According to DFT (PBEsol), the monoclinic C2OTi3 (010) surface (C2/m, No. 12) (4.5 Å film) has a vacuum work function of 3.5 eV.

According to DFT (PBEsol), a slab cut parallel to the (11-20) plane of AlCoRh2 (about 8 Å thick, with Ga for the outermost Al) has a vacuum work function of 4.6 eV.